Cd$_3$Se$_2$Te (No. 43)
functional: r²SCANh
calculated largest energy gap near the Fermi level: 1.524 eV
calculated ε(lowest unoccupied) − ε(highest occupied): 1.524 eV

Zn$_6$S$_2$Se$_3$Te (No. 115), $\mathrm{V_{Se}}^{×}$ center (site 2 of 2), cell size N$_{atoms}$ = 24
functional: r²SCAN0+SOC
calculated largest energy gap near the Fermi level: 2.791 eV
calculated ε(lowest unoccupied) − ε(highest occupied): 2.791 eV